A (10-2)-oriented surface of manganous phosphate (Mn3(PO4)2) [#14] (terminated by O over MnO, from the bulk band edges) was studied in r2SCAN+U, where its ionization energy equals 6.55 eV.

A (10-1)-oriented surface of zirconium titanate (ZrTiO4) [#13] (terminated by O over ZrTiO2, from the bulk band edges) was studied in DFT-HSE06, where its ionization energy equals 8.09 eV.

A (110)-oriented surface of calcium selenate (CaSeO4) [#64] (terminated by O over O and CaSe, from the bulk band edges) was studied in DFT-r2SCAN, where its ionization energy equals 8.30 eV.

Within r2SCAN+U, a (01-12)-oriented surface of PbNiF6 [#148] (terminated by F over 2 F, from the bulk band edges) is found to have an ionization energy of 9.76 eV.

Within DFT-HSE06, the (010) surface of V4OF11 [P1] (ending in 2 F over V2OF, from the bulk band edges) is found to have an ionization energy of 8.67 eV.

A (100)-oriented surface of double perovskite barium zinc tungstate (terminated by half a layer of Ba over O, from the bulk band edges) was studied in DFT-HSE06, where its ionization energy equals 4.67 eV.

Within DFT-HSE06, a (001)-oriented surface of SrAgSeF [#129] (terminated by half a layer of Ag over Se, from the bulk band edges) is found to have an ionization energy of 5.70 eV.

Within r2SCAN+rVV10, a (010)-oriented surface of Ca2ScGaTe5 [#36] (terminated by ScTe over Te, from the bulk band edges) is found to have an ionization energy of 5.26 eV.

A (100)-oriented surface of βI-lithium cobalt silicate (terminated by LiCoO2 over SiO, from the bulk band edges) was studied in r2SCAN+U, where its ionization energy equals 5.65 eV.

A (110)-oriented surface of Sr4FeSbO8 [#65] (terminated by half a layer of Fe over Sr, from the bulk band edges) was studied in DFT-HSE06, where its ionization energy equals 4.39 eV.

Within DFT-r2SCAN, the (110) surface of GeSiS4 [I-4] (ending in half a plane of Ge over S, from the bulk band edges) is found to have an ionization energy of 6.75 eV.

Within DFT-HSE06, a (011)-oriented surface of C7H3AgN2O6 [#14] (terminated by O (out of CO2) over O (out of C3O2), N, O, CH, H, CON, C, H, C3O (out of C3O2), CO (out of CO2) and CNH, from the bulk band edges) is found to have an ionization energy of 7.61 eV.